Calculations on a Zn atom (bonded to 3 O; 3.69 Å from the defect) at interstitial H (charge -1; as a hydroxyl; nearest metals Ga at 2.3 Å, Zn at 2.4 Å, In at 2.6 Å, Zn at 2.9 Å and In at 3.0 Å) in low-density amorphous InGaZnO4 (4.75 g/cm³) with r²SCAN (remark: such values missed their lab check; a learned potential made the glass; metals trap two of the electrons, and in HSE06 such forms are almost never as stable as charge +1) yield a ⁶⁷Zn quadrupolar coupling constant C_Q of 48.8 MHz and a quadrupolar asymmetry parameter η_Q of 0.55.